Task: estimate the DFT-r2SCAN result for Co2Sn3Pb [Fmm2].
Answer: theoretical band gap 0.0 eV

Task: estimate the DFT-r2SCAN result for LaZrN2 [R-3m, No. 166] (+2.25% isotropic strain within the (0001) plane).
Answer: lattice constant a 3.463 Å, lattice constant c 17.37 Å, density 7.127 g/cm³, mean distance to the nearest neighbour 2.404 Å, shortest distance from La to its first shell of neighbours 2.622 Å and longest distance from La to its first shell of neighbours 2.622 Å